DFT results

formula  space group  case  functional  remark  result
W₂Ba₂N₅  #12  (110) slab  DFT (r2SCAN)  -  WF 1.34 eV
TiCd₃Hg₈Te₁₂  #1  -  r2SCAN+rVV10  -  shear modulus μ 13 GPa; Young's modulus E 35 GPa
Ba₃P₆O₆N₈  #147  -  r2SCAN+rVV10  -  bulk modulus 100 GPa
PtBe₇Zn₈S₁₆  #1  -  DFT (r2SCAN)  the magnetic order is undecided  magnetic moment 0.06 μ_B/atom